Simulation summary

Task: estimate the DFT (r2SCAN) result for an In atom (bonded to 5 O; 3.20 Å from the defect) at interstitial H (charge -1; as H on metal; nearest metals Ga at 1.6 Å, Zn at 2.0 Å, Ga at 2.6 Å, Zn at 3.1 Å and In at 3.2 Å) in underdense amorphous InGaZnO4 of density 5.53 g/cm³ (remark: such values missed their lab check, which had only other elements; a learned potential made the glass; usually not the lowest form at this charge).
Answer: quadrupole coupling C_Q of ¹¹⁵In -214 MHz and field-gradient asymmetry η 0.48